{"compound": "imiterite Ag2HgS2(010) slab", "system": "t_film = 11.8 Å", "method": "HSE12s", "ionization potential (IP) [eV]": 6.1}
{"compound": "NiSb2O6", "space_group": "P42/mnm", "system": "(100) surface, 4.7 Å film", "method": "PBEsol", "ionization potential (IP) [eV]": 6.7}